Simulation summary

Compound & Symmetry & System & Functional & Remark & Result \\
\hline
ZnInGaO4 & R3m & Pt on Ga's site, ordered model, neutral, 1 unpaired electron, 1e20 defects/cm³, averaged over directions & HSE06 (partly with r²SCAN force constants) + T-matrix and Boltzmann transport & the same calculation in r2SCAN missed its lab check; leaves out scattering by the defect's spin or reorientation; the real, disordered material conducts heat much less well; probably a little high, from the phonon mesh & relative decrease in lattice thermal conductivity κ$_L$ at 300 K 32 %; added lattice thermal resistivity Δ(1/κ$_L$) at 300 K 19 m K/kW \\
hydroxylated m-HfO$_2$($\bar{1}$11) (2.3 terminal OH nm⁻², 2.3 bridging OH nm⁻²) & - & reaction O-H* + VCl4 → O-VCl3* + HCl (first ligand exchange), 1.31 nm² cell & r²SCAN+rVV10 & not checked against measurements & energy change from the separated reactants to the separated products, at the energetically preferred site found -2.05 eV \\
hexagonal lanthanum(III) oxide & - & complex of lanthanum-site germanium and lanthanum-site germanium, in its lowest form at each charge & DFT (r2SCAN) & the pair may not be bound; not checked against measurements & trace of the relaxation volume tensor for q = +2, E$_F$ at the VBM -2.6 Å3; relaxation volume ΔV$_{rel}$ of the +2 charge state, Fermi energy at the conduction band edge -2.0 Å3; strain derivative of the defect formation energy, dE_f/dε, for biaxial tension in the (001) plane, q = +2, E$_F$ at the VBM 411 meV/%; strain derivative of the defect formation energy for uniaxial stress along [100] (tensile strain positive), charge state +2, E$_F$ at the VBM, minimum over defect orientations -97 meV/%; max ∂E$_{form}$/∂ε for [100] uniaxial stress, tension positive, maximum taken over orientations, charge state q = +2, ε$_F$ = VBM 173 meV/% \\
β-Ga2O3 & C2/m & Be on Ga's site next to S on O's site, in its lowest form at each charge & DFT (r2SCAN) & not checked against measurements & E(1+/1−) - E$_{VBM}$ 1.17 eV; pressure derivative of the (+1/-1) level position above the valence-band maximum 5 meV/GPa; pressure coefficient of E$_C$ − ε(+1/-1) 40 meV/GPa \\